Calculated properties

According to DD-r²SCAN, O on C's site next to S on C's site in 4H-SiC (space group P63mc) (in its lowest form at each charge) (remark: not checked against measurements) has a lowest principal elastic dipole moment at charge +1 and EF = Ev (positive sign: defect expands the lattice) of 7.3 eV, a middle eigenvalue of the elastic dipole tensor, charge state +1, EF at the valence band maximum (positive for lattice expansion) of 11.7 eV and a P_max(q = +1, EF = E_VBM), largest eigenvalue of the elastic dipole tensor (positive = expansion) of 31.8 eV.